Computed values

In2Ga3PSb4 (R3m), (11-20) surface, 8.7 Å film; rev-vdW-DF2; E$_{vac}$ − E$_{CBM}$: 3.95 eV
hexagonal ScNi$_7$ (P$\bar{6}$m2, No. 187), v$_{\mathrm{Ni}}^{0}$ defect (site 1 of 3), 24-atom simulation cell, Sc-rich chemical potentials; PET-OMat-S (machine-learned potential); formation enthalpy: 1.94 eV
trigonal Zr$_6$AlTe$_2$ (P31m, No. 157), Zr$_{\mathrm{Te}}^{0}$ defect, 27 atoms/cell; HISS; near-Fermi-level density of states (DOS, window half-width ≈ 0.4 eV): 0.490 states/eV per atom
trigonal FeCo$_6$Pd (11$\bar{2}$0) (P3m1, No. 156), d$_{slab}$ = 6.3 Å; DFT (PBEsol); magnetization M: 1.69 μB/atom
L12 Fe$_3$Ge, Nb$_{\mathrm{Fe}}$ defect, on 1 of 24 sublattice sites; hybrid DFT (HSE06); near-Fermi-level density of states (DOS, window half-width ≈ 0.4 eV): 0.316 states/eV per atom; spin polarization ratio near the Fermi energy: -35.71 %; total magnetization of the cell: 63.87 μB; largest single-site spin moment (m$_{max}$): 3.066 μB
rhombohedral MgCd$_3$ZnTe$_5$ (R3m, No. 160); PET-OMat-S+D3(BJ) (machine-learned potential); formation energy from the elements: -0.44 eV atom⁻¹
InAl3As3Sb (R3m), neutral As-on-Sb antisite, 32-atom cell; hybrid DFT (HSE06); calculated width of the largest electronic gap close to E$_F$: 1.243 eV; calculated HOMO-LUMO gap: 1.243 eV
rhombohedral Ta$_2$NiAl$_3$ (R$\bar{3}$m, No. 166), In$_{\mathrm{Al}}$ defect, on 1 of 12 sublattice sites; optB88-vdW; near-Fermi-level density of states (DOS, window half-width ≈ 0.4 eV): 0.562 states/eV per atom
Hg3ZrSe2Br6 (P21/c), (001) surface, 20.3 Å film; mBEEF; ionization potential (IP): 6.56 eV
monoclinic Be$_3$HgMgZnTe$_6$ (Cm, No. 8); DFT (PBEsol); directional harmonic mean hole mass ⟨1/m$_h$*⟩⁻¹: 0.428 m0; excess enthalpy over a mechanical mixture of P3m1 Be$_3$HgZn$_2$Te$_6$ and P3m1 Be$_3$HgMg$_2$Te$_6$: 3.490 meV atom⁻¹
tetragonal RuAl$_5$ (I4/mcm, No. 140), Pt$_{\mathrm{Ru}}$ defect, on 1 of 8 sublattice sites; PET-MAD-S 1.6 (machine-learned potential); ΔE$_{sub}$: -0.96 eV
monoclinic Ba$_5$SeS$_3$Te (Cm, No. 8); hybrid DFT (HSE06); mean separation ⟨d⟩ between selenium and its 6 closest neighbors: 3.310 Å; mean separation ⟨d⟩ between sulfur and its 6 closest neighbors: 3.258 Å
rhombohedral BaCoF$_6$ (R$\bar{3}$m, No. 166), v$_{\mathrm{F}}^{0}$ defect, 32 atoms/cell; HISS (remark: doubtful); calculated width of the largest electronic gap close to E$_F$: 2.184 eV
rhombohedral Ta$_7$Rh$_6$ (10$\bar{1}$1) (R$\bar{3}$m, No. 166), d$_{slab}$ = 8.8 Å; PET-MAD-S 1.6 (machine-learned potential); specific surface energy: 2.91 J/m^2
monoclinic TiS$_3$ (P2$_1$/m, No. 11), Ge$_{\mathrm{S}}$ defect (site 2 of 3), on 1 of 24 sublattice sites; r2SCAN+D3(BJ); cell length a: 4.974 Å; b: 3.383 Å; unit-cell parameter c: 9.010 Å; average distance from the dopant atom to the nearest neighboring atom: 2.235 Å; relative change in mean atomic volume: 1.176 %
monoclinic InGa$_5$PAs$_5$ (Pm, No. 6), Al$_{\mathrm{Ga}}$ defect (site 4 of 5), on 1 of 10 sublattice sites; DFT (LDA); calculated width of the largest electronic gap close to E$_F$: 0.302 eV; calculated HOMO-LUMO gap: 0.302 eV